Calculated properties

r²SCAN+rVV10 predicts that one Xe atom in organosilicate glass (SiCOH) with CH2 as a quarter of its bridges (modelled as Si32C16O48H32) (at one cell's bottleneck, in a ring of 8 Si, 2 C and 6 O atoms, centred 1.61 Å from the nearest atom of the undisturbed glass, closest contact Xe to O 2.93 Å, at the transition state) (remark: the glass is a bond-switching model) has a net atomic charge on Xe (Bader) of 0.05 e, a Δr_max of the host atoms of 1.54 Å and a distortion energy of the glass matrix of 0.88 eV. r²SCAN+rVV10 gives one Xe atom in hydrogenated amorphous silicon nitride (SiN:H) with 20% H (modelled as Si44N62H26) (at one cell's lowest site, centred 2.13 Å from the nearest atom of the undisturbed glass, closest contact Xe to H 2.40 Å, at rest) (remark: the glass is a bond-switching model) a net atomic charge on Xe (Bader) of 0.04 e, a Δr_max of the host atoms of 0.46 Å and a distortion energy of the glass matrix of 0.49 eV. r²SCAN+rVV10 gives one Xe atom in porous carbon-doped oxide (SiCOH) with a methyl-to-silicon ratio of 2:3 (Si₂₇C₁₈O₄₅H₅₄ supercell) (at one cell's lowest site, centred 3.23 Å from the nearest atom of the undisturbed glass, closest contact Xe to H 3.27 Å, at rest) (remark: the glass is a bond-switching model) a net atomic charge on Xe (Bader) of 0.02 e, a Δr_max of the host atoms of 0.09 Å and a distortion energy of the glass matrix of 0.00 eV. r²SCAN on r²SCAN+rVV10 geometries gives a Xe atom (bonded to Ir of the surface) of reacted XeF2 (split into Xe (on Ir) and 2 × F (on Ir)) on (2×2)-O_fcc/Ir(111) at θ_O = 0.25 (coverage 0.98 per nm²) (remark: other products may be lower) a ground-state Bader charge of Xe of 0.12 e, a Q_Bader of Xe (final state, incl. core-hole charge) of 0.86 e and an increase in the adsorbate's Bader electron population with the core hole (an overestimate of the charge transfer) of 0.32. r²SCAN+rVV10 gives one Xe atom in a-SiO₂ with OH:Si = 1:6 (Si₃₆O₇₅H₆ cell) (at one cell's lowest site, centred 3.24 Å from the nearest atom of the undisturbed glass, closest contact Xe to O 3.29 Å, at rest) (remark: the glass is a bond-switching model) a net atomic charge on Xe (Bader) of 0.04 e, a Δr_max of the host atoms of 0.07 Å and a distortion energy of the glass matrix of 0.02 eV. r²SCAN+rVV10 predicts that one Xe atom in hydrogenated a-SiC containing 42 atom % H (Si₄₀C₄₄H₆₀ supercell) (at one cell's bottleneck, in a ring of 14 Si and 11 C atoms, centred 1.14 Å from the nearest atom of the undisturbed glass, closest contact Xe to H 2.35 Å, at the transition state) (remark: the glass is a bond-switching model) has a net atomic charge on Xe (Bader) of 0.06 e, a Δr_max of the host atoms of 1.48 Å and a distortion energy of the glass matrix of 2.59 eV. r²SCAN on r²SCAN+rVV10 geometries gives a Xe atom (no bond to the surface) of reacted XeF2 (split into Xe (with no bond to the surface) and 2 × F (on Si)) on (2×1)-reconstructed Si(100) surface with each dimer atom capped by one F (coverage 0.85 per nm²) (remark: other products may be lower) a ground-state Bader charge of Xe of 0.03 e, a Q_Bader of Xe (final state, incl. core-hole charge) of 0.99 e and an increase in the adsorbate's Bader electron population with the core hole (an overestimate of the charge transfer) of 0.06. r²SCAN on r²SCAN+rVV10 geometries gives a Xe atom (no bond to the surface) of reacted XeF2 (split into Xe (with no bond to the surface), F (with no bond to the surface) and F (on Al)) on AlN(0001), with NH2 on three in four of the top Al atoms and NH3 on the rest (coverage 1.00 per nm²) (remark: the slab has an unscreened polarization field; other products may be lower) a ground-state Bader charge of Xe of 0.01 e, a Q_Bader of Xe (final state, incl. core-hole charge) of 0.97 e and an increase in the adsorbate's Bader electron population with the core hole (an overestimate of the charge transfer) of 0.06. r²SCAN+rVV10 gives one Xe atom in H-containing amorphous SiOCN (11 at.% H, simulated as Si₄₀O₄₀N₁₈C₁₀H₁₄) (at one cell's bottleneck, in a ring of 7 Si, 2 N and 5 O atoms, centred 1.79 Å from the nearest atom of the undisturbed glass, closest contact Xe to O 2.66 Å, at the transition state) (remark: the glass is a bond-switching model) a net atomic charge on Xe (Bader) of 0.08 e, a Δr_max of the host atoms of 1.56 Å and a distortion energy of the glass matrix of 2.59 eV. r²SCAN+rVV10 predicts that one Xe atom in amorphous SiCN:H with a hydrogen content of 21 at.% (simulation cell Si₄₆N₃₂C₂₆H₂₈) (at one cell's lowest site, centred 2.35 Å from the nearest atom of the undisturbed glass, closest contact Xe to H 2.47 Å, at rest) (remark: the glass is a bond-switching model; bonds of the glass change; counted from a lower form of the glass) has a net atomic charge on Xe (Bader) of 0.04 e, a Δr_max of the host atoms of 0.57 Å and a distortion energy of the glass matrix of 0.04 eV. r²SCAN on r²SCAN+rVV10 geometries predicts that a Xe atom (no bond to the surface) of reacted XeF2 (split into Xe (with no bond to the surface) and 2 × F (on Zr)) on surface-hydroxylated m-ZrO₂(1̄11) (4.5 OH_br/nm²) (coverage 0.75 per nm²) (remark: other products may be lower) has a ground-state Bader charge of Xe of 0.02 e, a Q_Bader of Xe (final state, incl. core-hole charge) of 0.97 e and an increase in the adsorbate's Bader electron population with the core hole (an overestimate of the charge transfer) of 0.09. r²SCAN on r²SCAN+rVV10 geometries predicts that a Xe atom (in FXe; bonded to F, and to O of the surface) of reacted XeF2 (split into FHOXe (with OH from the slab, with no bond to the surface) and F (on Si)) on α-cristobalite SiO₂(101) slab with single (Q3) silanols at a coverage of 4.9 nm⁻² (coverage 0.61 per nm²) (remark: other products may be lower) has a ground-state Bader charge of Xe of 1.09 e.